[r²SCAN+rVV10] Fm-3m Al(100) on Pm-3m Sc3InN(100): work of separation W_sep = 2.28 J/m², shortest interfacial contact distance = 2.05 Å, interfacial contact potential = 0.99 eV
[r²SCAN+rVV10] CuPd(110)/CrB-structured VB(111) stack: work of separation W_sep = 4.10 J/m², work of adhesion (capped at twice the metal surface energy) = 3.90 J/m², equilibrium contact angle = 0 degrees, interface distance d_int = 1.74 Å
[r²SCAN with HSE06 band edges] ZnO(0001) contacted by PdTe (remark: this method failed its lab check): electron Schottky barrier = -0.38 eV, hole Schottky barrier = 2.88 eV
[r²SCAN+rVV10] ZrSiS(001)/Nb₄O₅(100) interface: work of separation W_sep = 1.66 J/m², shortest interfacial contact distance = 2.30 Å, interfacial contact potential = 0.58 eV